{"compound": "hydroxylated α-Al₂O₃(0001) (15.3 bridging OH/nm²)", "system": "band of the O-H stretch of hydrogen-bonded OH bonded to three Al (one mode per cell) at the reacting site after the step O-SiMe3* + AlMe3 → O-AlMe2* + SiMe4 (earlier: SiMe3(NMe2) binds at O-H and loses NMe2 as HNMe2), simulation cell of 1.4 nm²", "method": "PBEsol", "remark": "not checked against measurements; the product may have lower forms", "infrared intensity (per cell, field normal to the surface) [km/mol]": 9.7}
{"compound": "Ge(100)-(2×1) with one SH and one H coadsorbed on each dimer in a non-alternating arrangement along the row", "system": "C atom (in C2H5Zn; bonded to 3 H and C) of the adsorbed product of the step S-H* + ZnEt2 → S-ZnEt* + C2H6, θ = 0.78 nm⁻²", "method": "r2SCAN ΔSCF on r2SCAN+rVV10 geometries", "remark": "not checked against measurements; the product may have lower forms", "core-level C 1s binding-energy shift (relative to C bonded to 3 H and C in gaseous ZnEt2) [eV]": -1.02, "initial-state part of the C 1s shift (relative to C bonded to 3 H and C in gaseous ZnEt2) [eV]": 0.35, "final-state (screening) part of the C 1s shift (relative to C bonded to 3 H and C in gaseous ZnEt2) [eV]": -1.37}
{"compound": "amorphous phase of InGaZnO₄ (3 K/ps quench)", "system": "Ga atom (bonded to 4 O; 3.09 Å from the defect) at an O vacancy holding one H (charge -1; as H on metal; the missing O was bonded to 2 In and 1 Zn; nearest metals In at 1.8 Å, In at 1.9 Å, Zn at 2.2 Å, Ga at 3.3 Å and Zn at 3.5 Å)", "method": "r²SCAN", "remark": "not checked against measurements; a learned potential made the glass; it may ionize in a larger cell; metals trap two of the electrons, and in HSE06 such forms are almost never as stable as charge +1; without the cell's charged background, about 0.2 eV higher per unit of positive charge; with the core hole its sign may differ", "initial-state Ga 1s binding-energy shift (relative to its element's mean in the defect-free film) [eV]": -0.19, "initial-state Ga 1s binding-energy shift (relative to the same atom without the defect) [eV]": -0.07}
{"compound": "free-standing TiO₂ in the rutile structure (P42/mnm, (100) slab, thickness = 6 cation layers)", "system": "1 × (one O → 2 Cl) per face, 2×2 cell, 54 Å²", "method": "r2SCAN+rVV10", "remark": "not checked against measurements", "change from the bulk in the spacing between cation layers 1 and 2 (counted from the surface, mean of both faces) [%]": -0.7, "change from the bulk in the spacing between cation layers 2 and 3 (counted from the surface, mean of both faces) [%]": 1.9, "change from the bulk in the spacing between cation layers 3 and 4 (counted from the surface, mean of both faces) [%]": -0.4}
{"compound": "homogeneous gas-phase protolytic reaction between Ti(CH₃O)F₃ and CH₃OH producing Ti(CH₃O)₂F₂ and HF", "method": "ωB97M-V//ωB97X-D3(BJ)", "remark": "this method missed its lab check on transition metals' reaction enthalpies", "reaction enthalpy at 298 K [kJ/mol]": 32.2, "Gibbs energy of reaction at 100 °C and 1 bar [kJ/mol]": 34.2, "Gibbs energy of reaction at 200 °C and 1 bar [kJ/mol]": 35.5, "Gibbs energy of reaction at 300 °C and 1 bar [kJ/mol]": 36.8, "Gibbs energy of reaction at 400 °C and 1 bar [kJ/mol]": 38.2}
{"compound": "short-circuited Re(0001)/ZrO₂(001)/Re(0001) capacitor with a polar Pca2_1 film", "system": "8-cation-layer monodomain film, sharp interfaces, hcp Re electrodes strained to the film lattice, P referenced to cubic fluorite", "method": "PBEsol in Quantum ESPRESSO on r2SCAN+rVV10 geometries", "remark": "not checked against measurements; the electrode is strained by up to 6.0%", "out-of-plane electric field in the film (negative if it opposes the polarization) [MV/cm]": 4.7}
{"compound": "bare Al(111) slab", "system": "surface Al atom (bonded to 6 Al, and to Cl of the adsorbate; 0.3 Å above the adsorbate-free surface's top heavy atom) beside the adsorbed product of the step AlCl3 → AlCl2* + Cl*, θ = 0.91 nm⁻²", "method": "PBEsol ΔSCF on r2SCAN+rVV10 geometries", "remark": "its lab check passed, but had no case like this; the product may have lower forms", "core-level Al 2p3/2 binding energy (from the Fermi level, calibrated to one measured line) [eV]": 73.03, "core-level Al 2p3/2 binding-energy shift (relative to the substrate's own line) [eV]": 0.38}
{"compound": "monoclinic ZrO₂", "system": "N–Sc defect pair (N_O–Sc_Zr), charge +1, spin 1/2, on the O site with 3 Zr at a mean 2.09 Å, about C1 symmetry, nucleus: Zr with 6 O at 2.06 to 2.27 Å and 1 N at 2.25 Å, 2.25 Å from the atom with the most spin", "method": "PBEsol on HSE06 geometries", "remark": "the isotropic part lacks core polarization", "axial ⁹¹Zr hyperfine coupling b (A∥ = a + 2b) [MHz]": 0.63}
{"compound": "SiH₃CH₃ adsorbed on the Si-terminated Mo₃Si(110) surface pre-covered by 8.9 Cl nm⁻²", "system": "A = 1.35 nm²", "method": "r2SCAN+rVV10//rev-vdW-DF2", "remark": "the same calculation in rev-vdW-DF2 missed its lab check on clean surfaces", "adsorption energy (negative if bound) [eV]": -0.30}
{"compound": "homogeneous gas-phase protolytic reaction between Sn(CH₃)₄ and CH₃CH₂OH producing Sn(CH₃CH₂O)(CH₃)₃ and CH₄", "method": "ωB97M-V//ωB97X-D3(BJ)", "reaction enthalpy at 298 K [kJ/mol]": -55.0, "Gibbs energy of reaction at 100 °C and 1 bar [kJ/mol]": -49.7, "Gibbs energy of reaction at 200 °C and 1 bar [kJ/mol]": -47.5, "Gibbs energy of reaction at 300 °C and 1 bar [kJ/mol]": -45.1, "Gibbs energy of reaction at 400 °C and 1 bar [kJ/mol]": -42.6}
{"compound": "Cu", "space_group": "No. 225", "system": "Mg_Cu–P_Cu defect pair, supercell size: 108 sites", "method": "r²SCAN", "remark": "this method missed its lab check on indium's pairs in Cu and Ag", "binding energy (of the most stable configuration found, positive if they attract) [eV]": 0.055}
{"compound": "an extra Ir atom in amorphous Ta3N5", "system": "Fermi level at mid-gap", "method": "r²SCAN", "remark": "not checked against measurements; a learned potential made the glass", "most stable charge state [e]": 3}
{"compound": "short-circuited W(110)/Hf₀.₅Zr₀.₅O₂(001)/W(110) capacitor with a polar Pca2_1 film", "system": "8 cation planes thick, ordered alloy, bcc W strained to fit the film, abrupt single-domain model, polarization counted from cubic fluorite, with Mo in place of all the outermost cations and 1 O added for each outermost cation at its top interface, polarized away from the top interface, planes counted from the interface that the polarization points away from", "method": "r2SCAN+rVV10", "remark": "not checked against measurements", "out-of-plane polar cation-anion offset in cation plane 1 [Å]": 0.11, "out-of-plane polar cation-anion offset in cation plane 2 [Å]": 0.27, "out-of-plane polar cation-anion offset in cation plane 3 [Å]": 0.27, "out-of-plane polar cation-anion offset in cation plane 4 [Å]": 0.28, "out-of-plane polar cation-anion offset in cation plane 5 [Å]": 0.29, "out-of-plane polar cation-anion offset in cation plane 6 [Å]": 0.29}
{"compound": "gaseous Fe(CO)3(thf)", "system": "name: tricarbonyl(tetrahydrofuran)iron", "method": "binary-encounter-Bethe (BEB) theory on Hartree-Fock orbitals with an ωB97M-V threshold", "remark": "not checked against measurements", "total electron-impact ionization cross section at 50 eV [Å²]": 18.5, "total electron-impact ionization cross section at 70 eV [Å²]": 20.7, "total electron-impact ionization cross section at 100 eV [Å²]": 21.2, "total electron-impact ionization cross section at 200 eV [Å²]": 18.2, "total electron-impact ionization cross section at 500 eV [Å²]": 11.4, "total electron-impact ionization cross section at 1000 eV [Å²]": 7.10}
{"compound": "a-InZnO (In:Zn = 1:5)", "system": "Zn atom (bonded to 4 O; 2.61 Å from the defect) at an O vacancy holding two H (charge +2; as one H on metal and a hydroxyl; the missing O was bonded to 2 In and 2 Zn; nearest metals Zn at 1.8 Å, In at 2.4 Å, In at 2.4 Å, Zn at 2.8 Å and Zn at 3.6 Å)", "method": "r²SCAN", "remark": "not checked against measurements; a learned potential made the glass; without the cell's charged background, about 0.2 eV higher per unit of positive charge; with the core hole its sign may differ", "initial-state Zn 1s binding-energy shift (relative to its element's mean in the defect-free film) [eV]": 0.22, "initial-state Zn 1s binding-energy shift (relative to the same atom without the defect) [eV]": 0.23}
{"compound": "glassy ZnSnO₃", "system": "one H2 molecule, at one supercell's bottleneck, with a closest H–Zn contact of 1.87 Å and its centre 1.38 Å from the nearest atom of the empty host", "method": "rev-vdW-DF2 on r2SCAN+rVV10 geometries", "remark": "not checked against measurements; a learned potential made the glass; bonds of the glass change; for the intact gas, which may also react with the glass; the gas reacts beyond the saddle; the energy may include a settling of the glass", "barrier to permeation (highest point of the easiest path through the glass, relative to the free gas) [eV]": 1.65, "barrier to diffusion (highest point of the easiest path through the glass, relative to the lowest site) [eV]": 1.29}
{"compound": "wurtzite ZnO with Si on 4.17% of the cation sites and compensating vacancies on 4.17% of the cation sites", "system": "stress-free, one quasi-random Zn44Si2O48 cell, uniform polarization reversal through the layered hexagonal structure", "method": "r2SCAN+rVV10", "mean travel of the anions relative to the cations [Å]": 1.247, "effective charge of an anion over its travel [e]": -1.99}
{"compound": "a-In–Ga–Zn–O with cation ratio In:Ga:Zn = 1:1:4", "system": "Zn atom (bonded to 4 O; to 5 O without the defect; 2.52 Å from the defect) at interstitial H (charge -1; as a hydroxyl; nearest metals Zn at 2.5 Å, Zn at 2.5 Å, In at 2.7 Å, Zn at 2.7 Å and Zn at 2.8 Å)", "method": "LAK on r2SCAN geometries", "remark": "such values missed their lab check; a learned potential made the glass; metals trap two of the electrons, and in HSE06 such forms are almost never as stable as charge +1; includes a lasting rearrangement of the glass", "quadrupole coupling C_Q of ⁶⁷Zn [MHz]": -15.3}
{"compound": "CH₂CCH₂O* → CHCCH₂O* + H* on Co(0001)", "method": "rev-vdW-DF2", "remark": "not checked against measurements", "reaction energy (each species adsorbed separately) [eV]": -0.65}
{"compound": "amorphous In-Ga-Zn oxide (In:Ga:Zn = 5:1:3)", "system": "O atom (bonded to 2 In and 2 Zn; 2.95 Å from the defect) at interstitial H (charge -1; as H on metal; nearest metals In at 1.8 Å, In at 1.9 Å, Zn at 2.7 Å, Zn at 3.4 Å and In at 3.4 Å)", "method": "r²SCAN", "remark": "such values missed their lab check; a learned potential made the glass; usually not the lowest form at this charge; includes a lasting rearrangement of the glass; the sign means little, as η is near 1", "quadrupole coupling C_Q of ¹⁷O [MHz]": 1.82, "field-gradient asymmetry η": 0.97}
{"compound": "beta-Si₃N₄", "system": "Hf–Mg defect pair (Hf_Si–Mg_Si), total magnetization (μB): 1 for q = -1, 0 for q = -2", "method": "HSE06 + one-dimensional multiphonon theory", "remark": "from an extrapolated curve; other routes probably dominate; such values missed their lab check badly, and real capture can be far faster", "direct multiphonon capture cross-section at 300 K (hole capture at charge -2) [cm²]": 4.9e-15, "direct multiphonon capture cross-section at 150 K (hole capture at charge -2) [cm²]": 7.2e-15, "direct multiphonon capture cross-section at 450 K (hole capture at charge -2) [cm²]": 5.1e-15, "direct multiphonon capture coefficient at 300 K (hole capture at charge -2) [cm³/s]": 5.7e-08, "activation energy of the capture cross-section near 300 K (hole capture at charge -2) [eV]": 0.00}
{"compound": "reaction Ni(EtCp)2* → Ni(EtCp)* + (EtCp)* on Ni/Si-terminated NiSi(111) precovered with 2.6 Si per nm²", "system": "A = 1.54 nm²", "method": "harmonic transition-state theory on RPBE//rev-vdW-DF2", "remark": "DFT didn't follow the whole path; may be too fast, as any rise to the separated fragments isn't counted", "log10 of the forward rate constant in s⁻¹ (200 °C)": -3.7, "log10 of the forward rate constant in s⁻¹ (300 °C)": -0.8, "log10 of the forward rate constant in s⁻¹ (400 °C)": 1.2, "log10 of the reaction probability per collision from the gas (300 °C)": -19.1}
{"compound": "ZnO", "system": "N–S defect pair (N_O–S_O), q = +2, S = 1/2, approximately C1 symmetry", "method": "r2SCAN on HSE06 geometries", "net spin on all the N atoms [electrons]": 0.39, "net spin on all the O atoms [electrons]": 0.16, "net spin on all the S atoms [electrons]": 0.31, "net spin on all the Zn atoms [electrons]": 0.14}
{"compound": "HCOOH(a) → COOH(a) + H(a) on the Ir(211) surface with a preadsorbed fluorine density of 12.8 atoms/nm²", "system": "A = 1.09 nm²", "method": "harmonic transition-state theory on rev-vdW-DF2", "remark": "this method missed its lab check on clean surfaces' barriers; the layer rearranges into a higher form than its reference, and a lower one may exist; any barrier to entering the layer is left out", "log10 of the reaction probability per collision from the gas (300 °C, if the layer doesn't block it)": -6.0}
{"compound": "a-ZrO₂/a-Al₂O₃ stack", "system": "O atom (bonded to 2 Al at 1.79 to 1.98 Å and 1 Zr at 2.04 Å; 4.8 Å from the defect's centre; 0.2 Å into the amorphous Al2O3 from the interface) at an O vacancy (charge 0; 0.9 Å into the amorphous Al2O3 from the interface) in a stack", "method": "HSE06 ΔSCF", "remark": "atoms' shifts narrowly missed their lab check; one small model of the interface; includes a wider rearrangement of the stack", "core-level O 1s binding-energy shift (relative to the same atom without the defect) [eV]": 0.15}
{"compound": "amorphous In-Ga-Zn oxide (In:Ga:Zn = 1:1:2)", "system": "O atom (bonded to 1 In, 1 Ga and 2 Zn at 1.86 to 2.14 Å), defect-free, quenched sample 7", "method": "LAK on r2SCAN geometries", "remark": "such values missed their lab check; a learned potential made the glass", "quadrupole coupling C_Q of ¹⁷O [MHz]": -3.76}
{"compound": "amorphous Ga-Zn oxide (Ga:Zn = 1:5)", "system": "O atom (bonded to 1 Ga and 3 Zn; 2.86 Å from the defect) at an O vacancy holding two H (charge +2; as one H on metal and a hydroxyl; the missing O was bonded to 1 Ga and 3 Zn; nearest metals Ga at 1.7 Å, Zn at 2.1 Å, Zn at 2.1 Å, Zn at 2.3 Å and Zn at 3.4 Å)", "method": "r²SCAN", "remark": "such values missed their lab check; a learned potential made the glass", "quadrupole coupling C_Q of ¹⁷O [MHz]": 3.07, "field-gradient asymmetry η": 0.21}
{"compound": "OH on (CH₃)₃CN/Mo(321) at a precoverage of 3.0 (CH₃)₃CN/nm²", "system": "A = 1.67 nm²", "method": "RPBE//rev-vdW-DF2", "remark": "the same calculation in rev-vdW-DF2 missed its lab check on clean surfaces; the layer has a lower arrangement that the search missed; the search may have missed a lower arrangement of the layer", "formation energy (against H2O(g) and H2(g)) [eV]": -1.12}
{"compound": "a-InGaO (In:Ga = 1:2)", "system": "Ga atom (bonded to 4 O; 3.53 Å from the defect) at an O vacancy holding one H (charge +1; as H on metal; the missing O was bonded to 2 In and 1 Ga; nearest metals Ga at 1.9 Å, In at 2.7 Å, Ga at 3.0 Å, Ga at 3.2 Å and In at 3.2 Å)", "method": "HSE06 on r2SCAN geometries", "remark": "such values missed their lab check; a learned potential made the glass", "quadrupole coupling C_Q of ⁷¹Ga [MHz]": 20.1}
{"compound": "interstitial hydrogen close to the interface between Al₂O₃ and In₀.₅Ga₀.₅As(110)", "system": "8.0 Å into the In0.5Ga0.5As from interface 2, the lower (110) face of In0.5Ga0.5As against Al2O3, bonded to 1 As at charge +1, bonded to 1 Ga at charge -1", "method": "HSE06", "remark": "one site in one model; one charge is only metastable; this method missed its lab check; includes rebonding", "mass-weighted displacement ΔQ between the charge states (+1/-1) [amu^½ Å]": 15.1}
{"compound": "Ru(CO)₅* → Ru(CO)₄* + CO* on Ru(0001) precovered with 10.1 H atoms/nm²", "system": "A = 1.59 nm²", "method": "rev-vdW-DF2", "remark": "the search may have missed a lower arrangement of the layer", "zero-point correction to the forward barrier [eV]": -0.02}
{"compound": "the aqueous cleavage of the Ge-Ge bond of Ge(OH)-Ge at a corner of a ten-atom cage cut from germanium and capped with H, as on a (111) face (a cluster model of germanium) by HF2⁻", "system": "3 further explicit waters, etchant at 1 mol/L, associative path", "method": "LC-ωPBE-D3(BJ)/SMD//B3LYP-D4", "remark": "this method missed its lab check; in ωB97M-V/SMD it lies below a neighboring minimum, so is no barrier from that side", "Gibbs energy of the third transition state relative to the separated reactants (2 H transfers, 25 °C) [kJ/mol]": 149.9, "Gibbs energy of the fourth transition state relative to the separated reactants (H transfer, 25 °C) [kJ/mol]": 142.2}